SiC (space group F-43m), Cr on Si's site at the Si core of the 90° Shockley partial, Burgers vector 1/6⟨112⟩, line along ⟨110⟩, glide plane (111), core structure: glide set, with the double-period reconstruction, one defect per 12.3 Å of line
functional: r2SCAN meta-GGA
remark: this method missed its lab check in Si
binding energy to the dislocation (positive = attractive) at a Fermi level 0.52 eV above the VBM: 1.26 eV
binding energy to the dislocation (positive = attractive) at a Fermi level 1.72 eV above the VBM: 0.76 eV